DFT (r2SCAN) run on Sr-Hf co-doped wurtzite GaN with 4.17% Sr and 4.17% Hf on the cation sites, no applied stress, one SQS realization with cell contents Ga₄₄Sr₂Hf₂N₄₈, uniformly poled (one domain) (remark: the same calculation in r2SCAN+rVV10 missed its lab check) finished: d33 = 3.7 pm/V, d31 = -1.8 pm/V, d15 = -3.4 pm/V, effective d33,f of a film clamped by its substrate, along c = 2.67 pm/V
DFT (PBEsol) run on polar o-ZrO₂ with 12.5% of the cations replaced by Sb and 3.12% of the O sites left vacant as compensation, no applied stress, random alloy modelled by one Zr₂₈Sb₄O₆₂ SQS, single-domain, axis convention: 1 the longest axis, 3 parallel to P on the fluorite-referenced branch (remark: not checked against measurements; uncertain, as one strain is very soft; functionals disagree widely) finished: d33 = -4.5 pm/V
DFT (r2SCAN) run on polar orthorhombic Hf₀.₅Zr₀.₅O₂ doped with 6.25% La (cation-site basis) with both compensating (1.56%) and uncompensated (1.56%) vacancies on the O sites, no applied stress, random alloy modelled by one Hf₁₅Zr₁₅La₂O₆₂ SQS, single-domain, axis convention: 1 the longest axis, 3 parallel to P on the fluorite-referenced branch (remark: not checked against measurements) finished: d33 = -2.3 pm/V, d31 = -3.6 pm/V, d32 = -2.9 pm/V, d15 = -4.4 pm/V, d24 = 6.7 pm/V, effective d33,f of a film clamped by its substrate, along c = -4.29 pm/V
DFT-LDA run on polar orthorhombic (Pca21) ZrO2 with La on 6.25% of the cation sites and F on 3.12% of the anion sites, stress-free, one quasi-random Zr30La2O62F2 cell, single domain, axis 1 the long one and 3 along the polarization as counted from fluorite (remark: not checked against measurements) finished: d33 = -3.9 pm/V, d31 = -1.0 pm/V, d32 = -2.0 pm/V, d15 = -1.8 pm/V, d24 = 10.6 pm/V, effective d33,f of a film clamped by its substrate, along c = -4.97 pm/V
hybrid DFT (HSE06) run on wurtzite ZnO with Ca on 8.33% of the cation sites, stress-free, one quasi-random Zn44Ca4O48 cell, single domain (remark: the same calculation in r2SCAN+rVV10 missed its lab check) finished: d33 = 14.0 pm/V, d31 = -6.4 pm/V, d15 = -10.0 pm/V, effective d33,f of a film clamped by its substrate, along c = 7.02 pm/V
DFT (PBEsol) run on wurtzite-type Ga₀.₇₅Sc₀.₂₅N with indium substituted on 2.08% of the cation sites, no applied stress, one SQS realization with cell contents Ga₃₅Sc₁₂InN₄₈, uniformly poled (one domain) (remark: the same calculation in r2SCAN+rVV10 missed its lab check) finished: d33 = 9.2 pm/V, d31 = -3.8 pm/V, d15 = -3.7 pm/V, effective d33,f of a film clamped by its substrate, along c = 5.77 pm/V
DFT (r2SCAN) run on wurtzite Al₀.₆₇Sc₀.₃₃N co-doped with Hf on 4.17% of cation sites and C on 4.17% of anion sites, no applied stress, one SQS realization with cell contents Al₃₀Sc₁₆Hf₂C₂N₄₆, uniformly poled (one domain) (remark: the same calculation in r2SCAN+rVV10 missed its lab check) finished: d33 = 25.9 pm/V, d31 = -9.0 pm/V, d15 = -1.7 pm/V, effective d33,f of a film clamped by its substrate, along c = 13.96 pm/V
hybrid DFT (HSE06) run on polar o-HfO₂ co-doped on the cation sublattice with Sc (6.25%) and Nb (6.25%), no applied stress, random alloy modelled by one Hf₂₈Sc₂Nb₂O₆₄ SQS, single-domain, axis convention: 1 the longest axis, 3 parallel to P on the fluorite-referenced branch (remark: not checked against measurements) finished: d33 = -1.5 pm/V, d31 = -5.1 pm/V, d32 = -1.5 pm/V, d15 = -4.2 pm/V, d24 = 5.9 pm/V, effective d33,f of a film clamped by its substrate, along c = -3.24 pm/V
DFT (r2SCAN) run on wurtzite GaN with Y on 4.17% of the cation sites, stress-free, one quasi-random Ga46Y2N48 cell, single domain (remark: the same calculation in r2SCAN+rVV10 missed its lab check) finished: d33 = 3.3 pm/V, d31 = -1.6 pm/V, d15 = -3.3 pm/V, effective d33,f of a film clamped by its substrate, along c = 2.35 pm/V
DFT (r2SCAN) run on Li-Hf co-doped wurtzite GaN with 4.17% Li and 8.33% Hf on the cation sites, no applied stress, one SQS realization with cell contents Ga₄₂Hf₄Li₂N₄₈, uniformly poled (one domain) (remark: the same calculation in r2SCAN+rVV10 missed its lab check) finished: d33 = 4.0 pm/V, d31 = -1.8 pm/V, d15 = -3.1 pm/V, effective d33,f of a film clamped by its substrate, along c = 2.84 pm/V
r2SCAN+rVV10 run on polar o-ZrO₂ co-doped on the cation sublattice with Ga (6.25%) and Ta (6.25%), no applied stress, random alloy modelled by one Zr₂₈Ga₂Ta₂O₆₄ SQS, single-domain, axis convention: 1 the longest axis, 3 parallel to P on the fluorite-referenced branch (remark: not checked against measurements) finished: d33 = -2.5 pm/V, d31 = -5.6 pm/V, d32 = -3.3 pm/V, d15 = -4.7 pm/V, d24 = 11.0 pm/V, effective d33,f of a film clamped by its substrate, along c = -4.98 pm/V
r2SCAN+rVV10 run on Li-Hf co-doped wurtzite AlN with 8.33% Li and 16.7% Hf on the cation sites, no applied stress, one SQS realization with cell contents Al₃₆Hf₈Li₄N₄₈, uniformly poled (one domain) (remark: this method missed its lab check) finished: d33 = 16.1 pm/V, d31 = -5.8 pm/V, d15 = -3.9 pm/V, effective d33,f of a film clamped by its substrate, along c = 10.17 pm/V